Computed values

Crystal; System; Method; Remark; Wall energy [mJ/m²]
the 180° domain wall on (21-30) in wurtzite CuI; an IDB* with a kink every 2½ cells, whose step moves those kinks; HSE06 on r2SCAN+rVV10 geometries; "not checked against measurements; the functionals may have ended in unlike forms of the wall; a lower form on the path isn't counted"; 87.3